DFT results

Mn4Nb5W [P4/mmm] / r2SCAN / 4d orbital population per Nb atom (occupied states) 4.3 / normalized first moment of the occupied Nb 4d projected density of states about EF -2.62 eV / 5d orbital population per W atom (occupied states) 5.0 / normalized first moment of the occupied W 5d projected density of states about EF -2.31 eV / 3d orbital population per Mn atom (occupied states) 5.9 / normalized first moment of the occupied Mn 3d projected density of states about EF -1.79 eV
Rh5Te8 [P-3m1] / r2SCAN / G 31.2 GPa / Young modulus 81.3 GPa / negative ratio of transverse to axial strain 0.30 / D_calc 8.31 g/cm3 / bulk modulus of elasticity 67.4 GPa / elastic anisotropy index Aᵁ 0.30